We ran BEEF-vdW on Mn₂CuGe₂ (Pmma, no. 51) and found that its D(E) averaged from about 0.4 eV below to about 0.4 eV above EF is 0.566 states/eV per atom, its degree of spin polarisation around EF is 0.65 % and its largest local magnetic moment (spin contribution) is 2.384 μ_B. We ran r2SCAN meta-GGA on a neutral palladium-site vacancy in In₃Pd₄Hf (I4/mmm, no. 139) (relative to the pure elements, supercell of 32 atoms) and found that its E_f is 1.29 eV.